Calculated properties

Ru2LiSi in Fm-3m, No. 225 by PBEsol+SOC → density of states within about 0.2 eV of the Fermi level 0.950 states/eV per atom
GaPtSi in P4/nmm, No. 129 by MS2 → density of states within about 0.2 eV of the Fermi level 0.327 states/eV per atom
Na2AgAuSe2 in P-6m2, on the lattice of Na2AgAuTe2 by HSE → density of states within about 0.2 eV of the Fermi level 0.034 states/eV per atom
alpha-Ti in P6_3/mmc, No. 194, +1% uniaxial strain along [11-20] by AM05 → density of states within about 0.2 eV of the Fermi level 1.147 states/eV per atom, mean Fermi velocity 2.659 10⁵ m/s, energy relative to the unstrained cell 0.619 meV/atom, uniaxial stress, positive in tension 1.310 GPa
CuIn in P6_3/mmc, No. 194 by rev-vdW-DF2 → density of states within about 0.2 eV of the Fermi level 0.449 states/eV per atom, mean Fermi velocity 10.23 10⁵ m/s
In2N in R-3m, No. 166 by AM05 → density of states within about 0.2 eV of the Fermi level 0.269 states/eV per atom
Ni5V in Cmmm, No. 65 by PBEsol+SOC → density of states within about 0.2 eV of the Fermi level 1.075 states/eV per atom
TaCu2In in Fm-3m, +3% biaxial strain in the (110) plane by GGA-PBEsol → density of states within about 0.2 eV of the Fermi level 0.509 states/eV per atom, mean Fermi velocity 3.293 10⁵ m/s, energy relative to the unstrained cell 18.17 meV/atom, mean in-plane stress, positive in tension 6.232 GPa